First-principles data

| formula | symmetry | case | functional | remark | isotropic ³⁵Cl hyperfine coupling a [MHz] | axial ³⁵Cl hyperfine coupling b (A∥ = a + 2b) [MHz] |
|---|---|---|---|---|---|---|
| monoclinic zirconium oxide | P2_1/c | chlorine–germanium defect pair (ClO–GeZr), charge 0, spin 1/2, on the O site with 3 Zr at a mean 2.09 Å, about C1 symmetry, nucleus: Cl with 1 Ge at 2.43 Å, 2 Zr at 2.44 to 2.53 Å and 2 O at 2.71 to 2.72 Å, part of the defect, 2.43 Å from the atom with the most spin | PBEsol on HSE06 geometries | this charge is never the stable one; the isotropic part lacks core polarization; in a test radical the isotropic part was over 25% off the all-electron value | 80.1 | 13.2 |
| 4H-carborundum | - | chlorine–gallium defect pair (ClC–GaSi), 4H polytype, charge -1, spin 1/2, on the hexagonal site of C and the hexagonal site of Si, about C1 symmetry, nucleus: Cl with 2 Si at 2.15 to 2.45 Å and 1 Ga at 2.32 Å, part of the defect, 2.45 Å from the atom with the most spin | r²SCAN on HSE06 geometries | the isotropic part lacks core polarization; in a test radical the isotropic part was over 25% off the all-electron value | 16.4 | 2.49 |